Computed values

r2SCAN predicts that neutral N at an interstitial site in scandium titanium tin oxide (Sc2Ti2Sn2O) [I4/mmm, No. 139] (35 atoms/cell) has a DOS within ~0.4 eV of E_F of 0.740 states/eV per atom.

LDA predicts that a Se dopant on a S site (site 2 of 4) in TaMoS2Te2 [P3m1, No. 156] (substitution level 1/12) has a DOS within ~0.4 eV of E_F of 0.566 states/eV per atom, a total spin magnetic moment of the cell of 0.004 μ_B and a maximum site-projected spin moment of 0.001 μ_B.

BEEF-vdW predicts that a Si dopant on a Ga site (3-fold site) in GaB3N2P2 [Cm, No. 8] (substitution level 1/4) has a DOS within ~0.4 eV of E_F of 0.140 states/eV per atom.

PBEsol+D3(BJ) predicts that TeSe [P2_12_12_1, No. 19] (remark: doubtful) has a DOS within ~0.4 eV of E_F of 0.408 states/eV per atom.

PBEsol predicts that a Pb dopant on a Ga site (site 2 of 2) in Ag-Ga-Sn compound Ag12Ga3Sn [P4/mmm, No. 123] (substitution level 1/6) has a DOS within ~0.4 eV of E_F of 0.310 states/eV per atom.

r2SCAN predicts that a neutral Ir-site vacancy in copper iridium chloride (CuIrCl6) [C2/m, No. 12] (32 atoms/cell) has a DOS within ~0.4 eV of E_F of 0.588 states/eV per atom, a spin polarization P close to the Fermi level of -59.23 %, a total spin magnetic moment of the cell of 6.965 μ_B and a maximum site-projected spin moment of 0.668 μ_B.

PBEsol predicts that a Mo dopant on a Ti site in Ti-Ni-Zn-Al compound TiNi2ZnAl4 [I4/mmm, No. 139] (substitution level 1/4) (remark: doubtful: it relaxed to a cell whose proportions differ from the given one's by over 8%) has a DOS within ~0.4 eV of E_F of 0.351 states/eV per atom.

HSE06 gives a Ta dopant on a Ti site (next to 9 Pd and 5 Ti) in Ti-Pd compound Ti3Pd5 [P4/mmm, No. 123] (substitution level 1/12) a DOS within ~0.4 eV of E_F of 0.466 states/eV per atom.

AM05 predicts that the Zr-V-Co compound ZrVCo4 [F-43m, No. 216] (remark: doubtful) has a DOS within ~0.4 eV of E_F of 1.680 states/eV per atom, a spin polarization P close to the Fermi level of -34.78 % and a maximum site-projected spin moment of 1.200 μ_B.

r²SCAN+SOC gives lanthanum iridium zinc germanide (La2Ir3ZnGe4) [C222, No. 21] a DOS within ~0.4 eV of E_F of 0.552 states/eV per atom.

WC gives the W-Pt-Al compound W2PtAl3 [R-3m, No. 166] a DOS within ~0.4 eV of E_F of 0.403 states/eV per atom.

AM05 predicts that a neutral Na interstitial in O3-NaTiS2 [R-3m] (28-atom cell) has a DOS within ~0.4 eV of E_F of 0.568 states/eV per atom.

LDA gives neutral N at an interstitial site in strontium cobalt silicide (SrCoSi) [P4/nmm, No. 129] (24 atoms/cell) a DOS within ~0.4 eV of E_F of 0.605 states/eV per atom.

PBEsol predicts that ytterbium nickel germanide (YbNi2Ge2) [I4/mmm, No. 139] (remark: doubtful: the average over energy may be far from the value at the Fermi level itself, and can even change the other way) has a DOS within ~0.4 eV of E_F of 2.656 states/eV per atom.

HSE06 gives a neutral Cu-on-Pd antisite in Pd-Cu compound PdCu2 [I4/mmm, No. 139] (27 atoms/cell) a DOS within ~0.4 eV of E_F of 0.196 states/eV per atom.

LDA predicts that the Nb-Ir-Al compound Nb2IrAl3 [P6_3/mmc, No. 194] has a DOS within ~0.4 eV of E_F of 0.542 states/eV per atom.

LDA gives an In dopant on a Ti site in ordered Zr0.5Ti0.5Te2 [P2/m, No. 10] (substitution level 1/4) a DOS within ~0.4 eV of E_F of 0.434 states/eV per atom.

r2SCAN gives a Ge dopant on an Al site (next to 6 Al, 2 Pt and 6 Ru) in Ru-Pt-Al compound Ru3PtAl4 [Pmmm, No. 47] (substitution level 1/16) a DOS within ~0.4 eV of E_F of 0.428 states/eV per atom.

r2SCAN gives a Sn dopant on a Mg site in Sr-Mg-Au-Ga compound SrMgAu2Ga2 [P-3m1, No. 164] (substitution level 1/9) a DOS within ~0.4 eV of E_F of 0.362 states/eV per atom.

SCAN gives As substituting for Au in Nb3Au2 [I4/mmm] (1 in 10) a DOS within ~0.4 eV of E_F of 0.570 states/eV per atom.

vdW-DF3-opt1 predicts that a neutral Ta-site vacancy in Ta-Ni compound TaNi [P4/mmm, No. 123] (32 atoms/cell) has a DOS within ~0.4 eV of E_F of 0.949 states/eV per atom.

HSE06 gives a Ga dopant on an Al site in copper aluminum telluride (Cu3AlTe4) [P-43m, No. 215] (substitution level 1/4) a DOS within ~0.4 eV of E_F of 0.429 states/eV per atom.

PBEsol predicts that the Mg-Pd-In compound MgPd3In3 [R-3m, No. 166] has a DOS within ~0.4 eV of E_F of 0.404 states/eV per atom.

HISS gives a neutral Ta-site vacancy in Ta-W-Mo compound TaW3Mo4 [Pmmm, No. 47] (32 atoms/cell) a DOS within ~0.4 eV of E_F of 0.401 states/eV per atom.